First-principles data

Formula & Space group & System & Theory & Remark & Rigid ΔW$_{sep}$ per Zn atom (doped minus pure crystal) [eV] & Critical stress σ$_{c}$ for rigid cleavage, estimated at the r²SCAN peak-stress opening [GPa] & Relative change in peak traction compared with the pure crystal, estimated at the r2SCAN peak opening [%] \\
\hline
Cu & Fm-3m & cleavage through a sheet of Zn on Cu sites in the (111) plane, 4.52 Zn per nm² or 1 per 4 primitive cells of the plane, neutral cell, cut between atomic planes 2.06 Å apart & RPBE on rescaled r2SCAN geometries & not checked against measurements & -0.20 & 16.2 & -6.5 \\